BiGeTe₃ [R3̄] | hybrid DFT (HSE06) | formation energy -0.20 eV per atom
SiAs4Se8 [P-1] | r²SCAN+rVV10 | formation energy -0.18 eV per atom
Dy3S2 [R-3m] | DFT (r2SCAN) | formation energy -1.83 eV per atom
thallium indium sulfide-III | r²SCAN+rVV10 | formation energy -0.72 eV per atom
Rh4ZnAl3 [Pmmm] | DFT (r2SCAN) | formation energy -1.03 eV per atom
alpha-anhydrous magnesium sulfate | r²SCAN+rVV10 | formation energy -2.18 eV per atom; vs experimental value: formation enthalpy -1284.9 kJ/mol, or -2.2195 eV/atom (298 K)
Sr2(O2)F2 [C2/m] | DFT (r2SCAN) | formation energy -3.10 eV per atom
CaYRh4 [F-43m] | DFT (r2SCAN) | formation energy -0.63 eV per atom
In₂AgY [I4/mmm] | r²SCAN+rVV10 | formation energy -0.48 eV per atom
BaSn2Br6 [P-31m] | HSE06+D3 | formation energy -1.31 eV per atom
Zr3O3N2 [Cmcm] | DFT (r2SCAN) | formation energy -2.90 eV per atom
delafossite CuLaO₂ | r²SCAN+rVV10 | formation energy -2.50 eV per atom
melilite-type CoBa₂Ge₂O₇ | hybrid DFT (HSE06) | formation energy -2.25 eV per atom
TlCuPS3 [P21/c] | DFT (r2SCAN) | formation energy -0.44 eV per atom
Ti2ZnC [P63/mmc] | DFT (r2SCAN) | formation energy -0.62 eV per atom
Mg31Ru32GaP32 [Cm] | DFT (r2SCAN) | formation energy -0.68 eV per atom